DFT results

- Ti-Ir compound TiIr [P4/mmm, No. 123], -2.4% strain applied along the [001] axis: PBEsol+DMFT largest paramagnetic-state d-shell local moment at long times 0.143 Bohr magnetons, largest instantaneous d-shell magnetic moment 1.571 Bohr magnetons, quasiparticle mass enhancement factor m*/m_b 1.128